Simulation summary

When Bi4CoFe3O12 (space group P1) is calculated with r2SCAN+U, the Bi 6s orbital occupancy per atom is 1.8, the Bi 6s-band center vs. VBM (occupied states) is -8.41 eV, the Bi 6p orbital occupancy per atom is 1.3, the Bi 6p-band center vs. VBM (occupied states) is -3.64 eV, the Co 3d orbital occupancy per atom is 6.8 and the Co 3d-band center vs. VBM (occupied states) is -4.67 eV.
We ran r2SCAN meta-GGA on AgCaGe2 (space group P21/m) and found that its formation enthalpy is -0.4 eV per atom.